{"compound": "PdPtSi2", "space_group": "#31", "system": "(100)-oriented surface, d_slab = 7.1 Å", "method": "DFT-PBEsol", "density of states within about 0.2 eV of the Fermi level [states/eV per atom]": 0.381}
{"compound": "MnP-type PtSi", "system": "(010)-oriented surface, d_slab = 3.6 Å", "method": "DFT-PBE", "mean distance to the nearest neighbour [Å]": 2.449, "distance between the film's outermost nuclei [Å]": 2.649, "shortest distance between two atoms [Å]": 2.449}